DFT results

TiWO₅ (Pmc2₁, orthorhombic), +2.25% shear strain between [001] and [010] by PBEsol → E_strained − E_unstrained 0.552 meV/atom, shear stress 0.479 GPa
Ni₄Pt₂Si₃ (Amm2, orthorhombic), +1% uniaxial strain along [010], other dimensions held by MACE-MPA-0 (machine-learned potential) → E_strained − E_unstrained 1.058 meV/atom, uniaxial tensile stress (negative in compression) 2.648 GPa
MnCoP (Pnma, orthorhombic), -1.5% biaxial strain in the (001) plane by MACE-MPA-0 (machine-learned potential) → E_strained − E_unstrained 4.505 meV/atom, average in-plane stress (tensile positive) -4.332 GPa
SiSn (Pmma), -3% uniaxial strain along [010] by MACE-MPA-0 (machine-learned potential) → E_strained − E_unstrained 3.564 meV/atom, uniaxial tensile stress (negative in compression) -1.383 GPa
KLaPdO₃ (C2/m, monoclinic), -1.6% biaxial strain in the (010) plane by PBE → E_strained − E_unstrained 4.250 meV/atom, average in-plane stress (tensile positive) -2.453 GPa
Pb₂TiMnO₆ (P4/mmm, tetragonal), -2.4% uniaxial strain along [110] by CHGNet 0.3.0 (machine-learned potential) → E_strained − E_unstrained 3.827 meV/atom, uniaxial tensile stress (negative in compression) -4.289 GPa
HfMoS₄, 2D sheet, +1.5% biaxial strain in its plane by PBEsol → E_strained − E_unstrained 5.659 meV/atom, mean in-plane stress (σ_xx + σ_yy)/2 (negative in compression) 1.974 N/m
InBSb2 (P-4m2), +1% biaxial strain in the (001) plane by PBE → E_strained − E_unstrained 1.365 meV/atom, average in-plane stress (tensile positive) 0.812 GPa